First-principles data

r²SCAN predicts that MoPAs in Cm has a d_min(Mo–first shell) of 2.483 angstrom and a longest Mo–neighbour distance in the first coordination sphere of 3.249 angstrom.